Calculated properties

compound; space group; system; method; remark; result
clean Si(100)-p(2×2) with buckled dimers; -; "O atom (in C5MoO5; bonded to C, and to Si of the surface) of reacted Mo(CO)6 (split into C5MoO5 (on Si) and CO (on Si)), adsorbed at an areal density of 0.85/nm²"; r2SCAN ΔSCF on r2SCAN+rVV10 geometries; "its lab check passed, but had no case like this; other products may be lower"; core-level O 1s binding energy (from the vacuum level of the adsorbate-free surface, calibrated to one measured line) 538.65 eV
low-density a-InGaZnO₄ (ρ = 4.75 g/cm³); -; "O atom (bonded to 1 In and 2 Zn; 3.36 Å from the defect) at an O vacancy (charge 0; the missing O was bonded to 1 In and 2 Zn; nearest metals In at 2.0 Å, Zn at 2.2 Å, Zn at 2.6 Å, Ga at 3.1 Å and Ga at 3.3 Å)"; LAK on r2SCAN geometries; "such values missed their lab check; a learned potential made the glass; includes a lasting rearrangement of the glass"; quadrupole coupling C_Q of ¹⁷O 3.70 MHz
CH3N(CH2)CH2CN(CH3)CH3 adsorbed on Ni(111); -; -; rev-vdW-DF2; this method missed its lab check; formation energy (against CH4(g), NH3(g) and H2(g)) 5.19 eV
reaction Nb(N(CH3)2)5* → Nb(CH3NCH2)(N(CH3)2)4* + H* on Si-terminated NbSi2(10-12); -; -; harmonic transition-state theory on RPBE//rev-vdW-DF2; the reactant is unbound in this method, so this means little; "log10 of the forward rate constant in s⁻¹ (200 °C) 7.7; log10 of the forward rate constant in s⁻¹ (300 °C) 7.9; log10 of the forward rate constant in s⁻¹ (400 °C) 8.2"
gaseous AlMe(NMe3); -; name: methyl(trimethylamine)aluminium; ωB97X-D3(BJ); -; zero-point energy 4.309 eV
the gas-phase dissociation RhOI2⁺ (rearranged) → RhI2⁺ (rearranged) + O; -; -; ωB97M-V//ωB97X-D3(BJ); "not checked against measurements; unsure, as CCSD(T) disagrees"; dissociation energy at 0 K 2.77 eV
a-SiO₂ with a surface OH coverage of 4.1 per nm²; -; "bis(cyclopentadienyl)ruthenium adsorbed on a full inhibitor layer of bis(dimethylamino)dimethylsilane (bound by SiMe2(NMe2)2 + H* → SiC4H12N* + C2H7N; 2.1 per nm²), 1.45 nm² surface unit cell"; optB88-vdW//r2SCAN+rVV10; "not checked against measurements; one patch of a glass that a learned potential made; the slab has a lower form"; molecular adsorption energy (negative if bound) -0.98 eV
amorphous HfO2 and amorphous SiO2 between TiN(001) electrodes with 1.7 more O per nm²; -; mean line of the regular O atoms 3 to 5.5 Å from the metal in the amorphous SiO2 in a stack; PBEsol on r2SCAN geometries; one small model of the interface; standard deviation over atoms of the initial-state O 1s shift 0.30 eV
NH₃–MoSi₂(110) adsorption system (tetragonal substrate, molybdenum/silicon surface termination); -; -; RPBE//rev-vdW-DF2; the same calculation in rev-vdW-DF2 missed its lab check; adsorption energy (negative if bound) -0.71 eV
amorphous AlN; -; one H2O molecule, at one cell's lowest site, centred 1.83 Å from the nearest atom of the undisturbed glass, closest contact H to N 1.36 Å; r2SCAN+rVV10; "not checked against measurements; a learned potential made the glass; bonds of the glass change; for the intact gas, which may also react with the glass"; "solution energy (from the free gas, negative if bound) 2.88 eV; zero-point correction to the solution energy 0.13 eV"
Si₀.₅Ge₀.₅(001)-(2×1):H, with the reaction site excluded from the H coverage; -; reaction Si2H6(g) → SiH3* + SiH3* (dissociative adsorption) at the two atoms of one dimer (bare Si and bare Si), surface cell area 2.46 nm²; r2SCAN+rVV10; one random arrangement of the alloy; "zero-point correction to the activation barrier (from the adsorbed state) 0.01 eV; zero-point correction to the transition-state energy (relative to the separated reactants) 0.03 eV; zero-point correction to the adsorption energy before reaction 0.02 eV; zero-point correction to the reaction energy (from the separated reactants to the product) 0.04 eV"
(110) silicon with a nitrided SiO₂ dielectric; -; "N atom (bonded to 3 Si at 1.72 to 1.75 Å; 0.0 Å from the defect's centre; 0.2 Å into the Si from the interface) at an N dangling bond (backed by two Si) (charge 0; spin moment 1 μB; 0.2 Å into the Si from the interface) in a stack"; DFT-HSE06; "one small model of the interface; the defect has rebonded away from its first site"; intrinsic-atomic-orbital (IAO) charge of N (ground state) -1.07 e
CoSi; #198; Si-site vanadium; DFT-r2SCAN; not checked against measurements; "formation energy relative to that of V's most stable site (extreme Co-rich limit, where a native defect costs no energy) 0.00 eV; formation energy relative to that of V's most stable site (extreme Si-rich limit, where a native defect costs no energy) 1.29 eV; formation energy relative to that of V's most stable site (chemical potentials midway between their two extremes) 0.00 eV"
He–V pair (neutral atoms, isolated); -; lowest-lying state found, measured from the free-atom dissociation limit; scalar-relativistic MP2; not checked against measurements; "interaction energy (0.3 Å apart) 488.8 eV; interaction energy (0.35 Å apart) 336.1 eV; interaction energy (0.4 Å apart) 237.2 eV; interaction energy (0.45 Å apart) 171.7 eV; interaction energy (0.5 Å apart) 127.6 eV; interaction energy (0.6 Å apart) 75.30 eV"
clean (110) surface of RuAl; -; Al atom (bonded to 3 N, and to 2 Ru and Al of the surface) of intact adsorbed Al(NMe2)3, adsorbed at an areal density of 1.00/nm²; r2SCAN+rVV10; -; "shortest bond length Al-N 1.90 Å; longest bond length Al-N 1.92 Å; bond length Al-Ru (to the surface) 2.64 Å; bond length Al-Al (to the surface) 2.73 Å; height above the adsorbate-free surface's top heavy atom 2.2 Å"
Pt; #225; substitutional Zr solute on the Pt site at a coherent (111) twin boundary; DFT-r2SCAN; not checked against measurements; "segregation energy (on the site nearest the fault plane, negative if bound) -0.047 eV; segregation energy (on the lowest site near the fault, negative if bound) -0.108 eV"
CH₃C(N)N* → CH₃CN* + N* on Al/Co-terminated CoAl(110); -; -; harmonic transition-state theory on r2SCAN+rVV10//rev-vdW-DF2; "the same calculation in rev-vdW-DF2 missed its lab check on barriers; the slab's lower magnetic state isn't used"; "log10 of the forward rate constant in s⁻¹ (200 °C) 1.5; log10 of the forward rate constant in s⁻¹ (300 °C) 3.7; log10 of the forward rate constant in s⁻¹ (400 °C) 5.2; log10 of the backward rate constant in s⁻¹ (300 °C, per site at unit coverages) -3.2"
gas-phase dissociative electron attachment e⁻ + RuCpEt(CO) → RuCp(CO)⁻ + C2H5; -; -; B2GP-PLYP-D3(BJ)//ωB97X-D3(BJ); not checked against measurements; thermochemical threshold energy at 0 K 1.79 eV
gas-phase ion-pair formation e⁻ + InMe2(SMe) → InMe(SMe)⁺ + CH3⁻ + e⁻; -; -; B2GP-PLYP-D3(BJ)//ωB97X-D3(BJ); not checked against measurements; thermochemical threshold energy at 0 K 8.92 eV
C40 NbSi2(0001) / 4 atomic planes of hcp Ru(0001) / C40 NbSi2(0001) junction; -; lowest layer listed first, matched at 1:3:1 surface cells, strain within 1.6%, close-packed rows parallel; DFT-r2SCAN; "this method missed its lab check; an idealized interface"; work of adhesion (between the Ru and the upper NbSi2) 5.01 J/m²
the gas-phase dissociative electron attachment e⁻ + AlH → Al⁻ + H; -; -; B2GP-PLYP-D3(BJ)//ωB97X-D3(BJ); not checked against measurements; thermochemical threshold energy at 0 K 2.66 eV
AlH(CH₃)₂Br + ScBr₂ → AlH(CH₃)Br + Sc(CH₃)Br₂ reaction with all species adsorbed on Al/Sc-terminated Al₃Sc(111); -; -; harmonic transition-state theory on r2SCAN+rVV10//rev-vdW-DF2; "the same calculation in rev-vdW-DF2 missed its lab check on barriers; the saddle is only one stage's, and another may be higher; DFT didn't follow the whole path"; "log10 of the forward rate constant in s⁻¹ (200 °C, per site at unit coverages) 5.2; log10 of the forward rate constant in s⁻¹ (300 °C, per site at unit coverages) 6.4; log10 of the forward rate constant in s⁻¹ (400 °C, per site at unit coverages) 7.3; log10 of the backward rate constant in s⁻¹ (300 °C, per site at unit coverages) 4.7"
loss of Cl⁻ from LaCl₃ on gas-phase electron attachment to leave neutral LaCl₂; -; -; PBE0-D3(BJ)//ωB97X-D3(BJ); not checked against measurements; thermochemical threshold energy at 0 K 1.71 eV
non-crystalline In–Ga–Zn oxide with [In]:[Ga]:[Zn] = 1:3:2; -; Ga atom (bonded to 4 O at 1.79 to 1.89 Å), defect-free, melt-quenched sample 7; DFT-r2SCAN; "such values missed their lab check; a learned potential made the glass"; "quadrupole coupling C_Q of ⁷¹Ga -24.9 MHz; field-gradient asymmetry η 0.42"